First-principles data

crystal  symmetry  case  method  remark  work function [eV]
ReCoB  Pnma  (100) surface, 8.3 Å film  GGA-PBEsol  -  5.39
SnVSe<sub>4</sub>  C2/m, no. 12  ultrathin sheet, 1 layer  PBE+D3(BJ)  -  5.42
Ga<sub>2</sub>Ni<sub>3</sub>Sb<sub>2</sub>  C2/m, no. 12  (110) surface, 10.9 Å film  GGA-PBE  -  4.43
PtAs2  -  (001) film, about 11 Å thick, with Sb for the outermost As  GGA-PBEsol  -  4.20
TiGeSb  P4/nmm  (100) surface, 5.5 Å film  GGA-PBE  -  4.25
orthorhombic FeTe<sub>2</sub>  -  (010) surface, 15.4 Å film  PW91  doubtful  4.61
TiVO4  Cmmm  (010) surface, 13.2 Å film  vdW-DF2  -  5.83
SrN<sub>2</sub>  I4/mmm, no. 139  (100) surface, 13.5 Å film  GGA-PBE  -  2.22
GeSSe  P3m1, no. 156  ultrathin sheet, 2 layers  PBE+D3(BJ)  doubtful  5.99
CoCuSi2  Pmn21  (100) surface, 10.2 Å film  GGA-PBE  -  4.72
Al2CS  R3m  (11-20) surface, 5.2 Å film  GGA-PBEsol  -  4.46
Ca2CuO3  Immm  (001) surface, 6.0 Å film  GGA-PBEsol  -  2.65